{"compound": "amorphous SiO2 surface model (OH coverage = 4.1 nm⁻²)", "system": "band of the O-H stretch of hydrogen-bonded OH bonded to Si (the lower in wavenumber of 2 such; one mode per cell) at the reacting site before the step O-H* + SiMe3(NMe2) → O-SiMe2(NMe2)* + CH4, simulation cell of 1.5 nm²", "method": "PBEsol", "remark": "one small patch, and a learned potential made the glass", "mean bond length ⟨r⟩ of the stretching bonds [Å]": 1.000}
{"compound": "atomic H on acac-precovered Ru(10-15) (1.8 acac/nm²)", "system": "1.69 nm² cell, acac: acetylacetonate", "method": "optB88-vdW//rev-vdW-DF2", "remark": "the same calculation in rev-vdW-DF2 missed its lab check on clean surfaces", "formation energy w.r.t. H2 gas [eV]": -0.55}